rhombohedral Ta2NbN3 in R32, +1.6% biaxial strain in the (10-10) plane, other dimensions held
functional: DFT-r2SCAN
remark: without LO-TO splitting
top zone-centre optical mode: 566 cm⁻¹